First-principles data

compound, space group, method, remark, magnetic moment per atom [μB/atom], lab value
Li8PdO6, #148, r²SCAN, -, 0.00, -
CaAgSn, P-6m2, PBEsol, -, 0.00, -
Li4Co3Sb5O16, #8, r2SCAN+U+rVV10, -, 0.00, -
Na6MgCl8, #225, HSE06, -, 0.00, -
YZr4Ru5, #123, r²SCAN, -, 0.00, -
Bi12WO20, #197, r²SCAN, -, 0.00, -
Na8Au3, R-3m, r2SCAN+rVV10, -, 0.00, -
CaMnB2O5, #14, r2SCAN+U, -, 0.00, -
Sr6CdHf(BO3)6, #148, r²SCAN, -, 0.00, -
Na2Bi4O7, #15, r2SCAN+rVV10, -, 0.00, -
CaSc2Te4, #12, r2SCAN+rVV10, -, 0.00, -
Mn2AlSi, #139, r²SCAN, -, 0.00, -
Ni2MnGa, #225, r²SCAN, -, 1.19, saturation moment per atom 1 μB (bulk samples)
ScSbS3, P21/m, r2SCAN+D4, -, 0.00, -
Ag2NiO2, #12, r²SCAN, the magnetic order is undecided, 0.00, -
TiMoN2, #194, r2SCANh, -, 0.16, -
Sr3Pt3Si, #12, r²SCAN, -, 0.00, -
BaPd3Sb2, #12, r2SCAN+rVV10, -, 0.00, -
CaGa2N2, R-3m, r²SCAN, -, 0.00, -
LuCuGe, #187, r²SCAN, -, 0.00, -
MgHgSi2P4, I-4, r²SCAN, -, 0.00, -
Sc2In, P63/mmc, r²SCAN, the magnetic order is undecided, 0.31, -
Rb2Pb4O7, #2, HSE06, -, 0.00, -
Hf3Cu4Ga4, Immm, r²SCAN, -, 0.00, -